DFT results

We ran r²SCAN on the Σ3 (55-1)/(117)[1-10] asymmetric tilt grain boundary in fcc Au and found that its shortest Au-Au distance is 2.80 Å.